Task: estimate the hybrid DFT (HSE06) result for trigonal HIrS2 in P3m1.
Answer: lattice constant a 3.617 Å, lattice constant c 5.718 Å, density 6.598 g/cm³ and mean distance to the nearest neighbour 1.860 Å

Task: estimate the DFT (r2SCAN) result for ZrCu2Ge in P63/mmc.
Answer: calculated band gap 0.00 eV

Task: estimate the DFT (LDA) result for tetragonal Ti3Pt5 in P4/mmm (remark: doubtful: it includes the strain energy of another functional's geometry).
Answer: formation energy -0.92 eV/atom

Task: estimate the MS1 result for Zr4Ti4SiGe3 in I4mm (remark: doubtful: it includes the strain energy of another functional's geometry).
Answer: formation energy -0.78 eV/atom